DFT results

Q: What does r²SCAN+D3(BJ) give for CdHg₃ZnTe₅(112̄0) surface (R3m, No. 160) (4.5 Å film)?
A: The ionization energy is 5.36 eV.

Task: estimate the r²SCAN result for substitutional antimony on the tin site (Sb(Sn)) in Ti₂Sn (Cmcm, No. 63) (1 in 12).
Answer: lattice constant a 3.583 Å, lattice constant b 13.84 Å, lattice constant c 4.426 Å, mean distance from the doped site to its 10 nearest neighbours 2.894 Å and change in volume per atom -0.069 %

Q: What does HSE give for Rb₂LiRhBr₆ (P3̄m1, No. 164)?
A: The volume is 31.4 Å³ per atom.

Q: What does GGA-PBEsol give for InGa₃Al₄Sb₄As₄ (P1, No. 1)?
A: The volume is 26.5 Å³ per atom.

Q: What does HSE give for Zr₃Mn₃Ge₂Si(101̄0) surface (P6̄2m, No. 189) (22.7 Å film) (remark: doubtful)?
A: The work function is 3.51 eV.

Q: What does SOGGA11 give for substitutional arsenic on the sulfur site (As(S)) in ordered BeS₀.₅Se₀.₅ (I4̄2d, No. 122) (1 in 8)?
A: The substitution energy is 2.62 eV.

Q: What does DFT-LDA give for a neutral native strontium interstitial (Srᵢ) in Sr₁₁Ca (P4/mmm, No. 123) (24-atom cell, Sr-rich) (remark: doubtful: it includes the strain energy of another functional's geometry)?
A: The formation energy is 1.15 eV.

Task: estimate the HSE result for Sr₂Cu₇AgAs₄ (C2/m, No. 12) (close pair).
Answer: density of states within about 0.4 eV of the Fermi level 0.152 states/eV per atom

Task: estimate the DFT-LDA result for TaTi₄C₅(001) surface (I4/m, No. 87) (8.7 Å film).
Answer: density of states within about 0.2 eV of the Fermi level 0.256 states/eV per atom

Task: estimate the GGA-PBEsol result for RbGd₂CuS₄ (Cmcm, No. 63).
Answer: largest spin moment on one atom 6.900 μB

Q: What does rMS-RPBEl give for an isolated sheet of Ni₃GeTe₂ (P6₃/mmc, No. 194) (1 layer)?
A: The calculated band gap is 0.00 eV.

Q: What does SevenNet-0 (machine-learned potential) give for MoPd₃ (I4/mmm, No. 139) (remark: without LO-TO splitting)?
A: The highest zone-center phonon is 176 cm⁻¹.